First-principles data

| compound | system | method | remark | Mg 2p3/2 BE (vs. E$_{vac}$ of the adsorbate-free surface, one-point calibration to experiment) [eV] |
|---|---|---|---|---|
| bare MgO (100) substrate | surface Mg atom (bonded to 5 O; 2.2 Å below the adsorbate-free surface's top heavy atom) beside reacted SiMe3Cl (split into C3H9Si (on O) and Cl (on Mg)), coverage 0.71 per nm² | PBEsol ΔSCF on r²SCAN+rVV10 geometries | its lab check passed, but had no case like this; its calibration, in a metal, may not carry over; other products may be lower | 53.49 |